Sc3NiRh2Sn3 in P-62m / r²SCAN / nearest neighbours (Ni–Sn): 2.61 Å / nearest neighbours (Rh–Sn): 2.77 Å / nearest neighbours (Sc–Rh): 2.85 Å
AcInIO6 in P312 / r²SCAN / nearest neighbours (I–O): 2.01 Å / nearest neighbours (In–O): 2.17 Å / nearest neighbours (Ac–O): 2.55 Å
LaMg14Al in P-6m2 / r²SCAN / nearest neighbours (Mg–Al): 3.07 Å / nearest neighbours (Mg–Mg): 3.09 Å / nearest neighbours (La–Mg): 3.26 Å
RhSn4S8 in R-3m / r²SCAN / nearest neighbours (Rh–S): 2.44 Å / nearest neighbours (Sn–S): 2.58 Å
strontium hexafluoroplumbate (SrPbF6) in Fm-3m / r²SCAN / nearest neighbours (Pb–F): 2.07 Å / nearest neighbours (Sr–F): 2.41 Å
CdGa2Se2S2 in C2 / r2SCAN+rVV10 / nearest neighbours (Ga–S): 2.29 Å / nearest neighbours (Ga–Se): 2.40 Å / nearest neighbours (Cd–S): 2.54 Å
Mn3NiAs4 in P2/m / r²SCAN / nearest neighbours (Ni–As): 2.47 Å / nearest neighbours (Mn–As): 2.50 Å
CaRh2GaSn in P4/nmm / r²SCAN / nearest neighbours (Rh–Ga): 2.46 Å / nearest neighbours (Rh–Sn): 2.64 Å / nearest neighbours (Ca–Rh): 3.14 Å